First-principles data

We ran r2SCAN on AlB2-type ZrB2 (P6/mmm) (no spin) and found that its ΔEf is -1.07 eV per atom. Measurements on ZrB2 (AlB2 type (C32), P6/mmm) find a formation enthalpy of -326.6 kJ/mol.
When Ni8CoRh15O32 (nickel cobalt rhodium oxide) (P-1, #2) is calculated with HSE06, the ΔEf is -1.08 eV per atom.
We ran r2SCAN+rVV10 on Mo3S7Cl4 (P21/c) and found that its ΔEf is -0.87 eV per atom.
We ran PBEsol on Ba7Cu16AlO16 (barium copper aluminum oxide) (I-42m, #121) and found that its ΔEf is -1.31 eV per atom.
We ran r2SCAN on PrNi5B2 (praseodymium nickel boride) (Immm, #71) and found that its ΔEf is -0.35 eV per atom.
When Sc2NiAs (scandium nickel arsenide) (Amm2, #38) is calculated with r2SCAN+rVV10, the ΔEf is -1.00 eV per atom.
When LiTi4N4 (lithium titanium nitride) (I4/m, #87) is calculated with r2SCAN, the ΔEf is -1.67 eV per atom.
We ran r2SCAN+rVV10 on Pd2TlTe (palladium thallium telluride) (Pbcm, #57) and found that its ΔEf is -0.31 eV per atom.